YScCuAg (P4mm)
functional: r2SCAN
width of hyperbolic range: 0.00 eV
mean interband ε2 from 800 to 2500 nm: 35

Ag2GaAlO4 (I-4)
functional: r2SCAN
quadrupole coupling size (Al): 0.041 MHz
highest NQR line (Al): 0.012 MHz
field gradient Vzz (O): 4.24 ×10²¹ V/m²
field gradient's asymmetry (O): 0.57
quadrupole coupling size (O): 2.62 MHz
highest NQR line (O): 0.745 MHz

La2HfN2Se2 (I4/mmm)
functional: r2SCAN
elastic constant (C11): 250 GPa
elastic constant (C12): 101 GPa
elastic constant (C13): 41.0 GPa
elastic constant (C33): 130 GPa
elastic constant (C44): 45.7 GPa
elastic constant (C66): 110 GPa

HfTi5Al3 (P63/mcm)
functional: r2SCAN
bulk modulus: 113 GPa

La3Cu2S6 (I4/mmm)
functional: r2SCAN
daylight through a 10 nm film: 71 %
width of hyperbolic range: 0.78 eV
mean interband ε2 from 800 to 2500 nm: 0.24

Ti4V9Al11 (Cmmm)
functional: r2SCAN
states at the Fermi level: 0.55 per eV per atom

BaCo8P4 (I4/m)
functional: r2SCAN
field gradient Vzz (Ba): 13.0 ×10²¹ V/m²
field gradient's asymmetry (Ba): 0.00
quadrupole coupling size (Ba): 74.4 MHz
highest NQR line (Ba): 37.2 MHz
field gradient Vzz (P): -3.21 ×10²¹ V/m²
field gradient's asymmetry (P): 0.35

Mg5Cu6Zn (Immm)
functional: r2SCAN
absorption of a small sphere in water (400 to 700 nm): 13 μm²/μm³
absorption of a small sphere in water (700 to 1350 nm): 3.0 μm²/μm³

CsMn4O8 (C2/m)
functional: r2SCAN+U
gap slope with pressure: -11.6 meV/GPa
calculated gap slope with log volume: 0.47 eV
calculated least direct gap slope with log volume: 0.68 eV
log moment slope with log volume: 0.19
hydrostatic bulk modulus: 40.2 GPa

Zr6GaSn (Pm-3)
functional: r2SCAN
electrons per atom (filled shells, Sn 5s): 1.3
band centre from the Fermi level (filled shells, Sn 5s): -8.22 eV
electrons per atom (filled shells, Sn 5p): 3.0
band centre from the Fermi level (filled shells, Sn 5p): -3.00 eV

SrSnSi (C2/m)
functional: r2SCAN
volume: 29 Å³ per atom

Ag3InF8 (P1)
functional: r2SCAN
largest spin moment within a sphere: 0.56 μB